First-principles data

## RhSbSe4 in C2/m
HSEsol results
computed electronic band gap: 0.24 eV

## F4 K1 La1 in P4/mmm, no. 123
WC results
V/N: 16.9 Å³/atom